crystal, space group, case, method, remark, result, lab value
Gd7GaNbV7O32, Cm, -, DFT-HSE06, the magnetic order is undecided, maximum local magnetic moment 6.88 μB; saturation magnetic polarisation J_s 0.13 T; energy of the lowest non-ferromagnetic order relative to the ferromagnetic state -1 meV per magnetic atom, -
B31 nickel monosilicide, -, "(012) surface plane, ISPIN = 1", DFT-r2SCAN, -, WF 4.67 eV, NiSi (Pnma): work function 4.82 eV